Simulation summary

With r2SCAN+rVV10, we obtain for a (11-20)-oriented surface of 4H-indium mononitride a surface energy per unit area of 1.72 J/m2. With r2SCAN+rVV10, we obtain for a (01-11)-oriented surface of Pr₃RhTe₄ (P3₂) (remark: may be polar) a surface energy per unit area of 0.91 J/m2. With r2SCAN meta-GGA, we obtain for a (102)-oriented surface of LaPtN (P4₂/mmc) a surface energy per unit area of 0.85 J/m2. Calculations on a (210)-oriented surface of VW₄Ge₂Si (I4/mcm) with r2SCAN meta-GGA yield a surface energy per unit area of 2.24 J/m2. Calculations on the (001) surface of Cs4BaCaH8 (P4/nmm) with r2SCAN meta-GGA yield a surface energy per unit area of 0.11 J/m2. With r2SCAN+D4, we obtain for a (001)-oriented surface of LuTe₃ (lutetium tritelluride) (P-1) a surface energy per unit area of 0.10 J/m2. With r2SCAN meta-GGA, we obtain for a (110)-oriented surface of Nb₁₀O₂₃ (C2/m) a surface energy per unit area of 0.85 J/m2. Calculations on the (116) surface of Pd4Pt2Au3Bi (I4/mmm) with r2SCAN+rVV10 yield a surface energy per unit area of 1.56 J/m2.